{"formula": "ordered Mo₀.₅W₀.₅S₃", "sg": "P4cc", "xc": "LDA", "remark": "doubtful: it includes the strain energy of another functional's geometry", "energy of mixing from WS3 and MoS3 in the P4/ncc structure [meV/atom]": -0.422}